We ran rev-vdW-DF2 on fergusonite LuNbO4 (010) [C2/c] (thickness t = 5.4 Å) and found that its electron affinity is 3.45 eV. We ran BEEF-vdW on the (100) surface of FeCoPt2 [I4/mmm] (7.5 Å film) (remark: doubtful: it includes the strain energy of another functional's geometry) and found that its surface energy is 2.13 J/m2. When Hg3Zn12S3As2Se10 [Cm] (two solute atoms near each other) is calculated with HSE, the calculated gap between filled and empty levels is 0.000 eV. When RhCo2Ni2Al5 (110) [P4/mmm] (thickness t = 8.1 Å) is calculated with HSE (remark: doubtful), the work function is 4.91 eV. We ran HSE on In2Al3N5 (100) [C2] (thickness t = 10.9 Å) and found that its electron affinity is 2.94 eV. When Ba2Ag4Sn2SeS5Te2 [P1] is calculated with HSE (remark: doubtful: it includes the strain energy of another functional's geometry), the energy of mixing from BaAg2SnSe3Te and BaAg2SnS3Te in the P1 structure is 1.275 meV/atom. We ran HSE on Nb2TaVGe4Sb4 [I4mm] (remark: doubtful: it includes the strain energy of another functional's geometry) and found that its formation energy is -0.35 eV/atom. When ScZrZn2 [Cmcm] is calculated with PET-OMAD-S (machine-learned potential), the shear modulus (Hill average) is 39.16 GPa, the Young's modulus (Hill average) is 103.0 GPa, the Poisson's ratio (Hill average) is 0.315, the longitudinal speed of sound in a polycrystal is 4.833 km/s, the transverse speed of sound in a polycrystal is 2.510 km/s and the elastic Debye temperature is 320.1 K. When the (110) surface of W3Mo2Ge2Si8 [C2/m] (7.8 Å film) is calculated with GGA-PBEsol, the work function is 4.56 eV. When Nb2Co3Zn2 (0001) [R-3m] (thickness t = 19.0 Å) is calculated with GGA-PBEsol, the surface energy is 1.25 J/m2. When Fr3YLu2S6 [C2/m] is calculated with GGA-PBEsol, the formation energy is -1.82 eV/atom. When In4AlP2Sb3 (100) [C2] (thickness t = 14.6 Å) is calculated with PBEsol+D3, the ionization energy is 4.16 eV. We ran HISS+SOC on Ag2CdSiSeTe3 (010) [Cm] (thickness t = 4.4 Å) (remark: doubtful: it includes the strain energy of another functional's geometry) and found that its surface energy is 0.29 J/m2. We ran HSE on a neutral vacant zirconium site (VZr) (8-fold site) in Zr3Pd4Sb4 [P1] (33-atom simulation cell, with respect to the elemental phases) (remark: doubtful: it includes the strain energy of another functional's geometry) and found that its formation energy is 2.87 eV. We ran rev-vdW-DF2 on the (001) surface of RbSrCl3 [Pnma] (7.6 Å film) and found that its electron affinity is 2.47 eV. We ran GGA-PBEsol on SnPb3HgSe5 [Cm] (remark: doubtful: the cell and its end members may not have kept one structure) and found that its energy of mixing from Sn4HgSe5 and Pb4HgSe5 in the C2/m structure is 1.659 meV/atom. We ran SOGGA on Pd8CuGe2 [Immm] and found that its density of states within about 0.4 eV of the Fermi level is 0.564 states/eV per atom. We ran SG4 on the (001) surface of LaNiCu2 [P-1] (12.0 Å film) and found that its work function is 3.75 eV. When Ag3TeS3F [R3m] is calculated with r²SCAN, the median energy of the optical transitions is 4.923 eV. When InAu2Sb (100) [Pmmn] (thickness t = 6.6 Å) is calculated with GGA-PBEsol, the surface energy is 0.76 J/m2. We ran PET-OMat-S (machine-learned potential) on Zn6S2SeTe3 [Cm] and found that its formation energy is -0.59 eV/atom. When germanium incorporated on the silicon sublattice (GeSi) in La2InSi2 [P4/mbm] (substituted fraction x = 1/12) is calculated with N12 (remark: doubtful: it includes the strain energy of another functional's geometry), the substitution energy is -0.09 eV. When ZrAsS (100) [Immm] (thickness t = 7.2 Å) is calculated with GGA-PBEsol, the density of states within about 0.2 eV of the Fermi level is 0.245 states/eV per atom. When anti-CdI2-type Ti2O is calculated with GGA-PBEsol, the lattice constant a is 2.954 Å and the lattice constant c is 4.722 Å. Experiment gives it a = 2.96 Å (anti-CdI2 type, 298 K).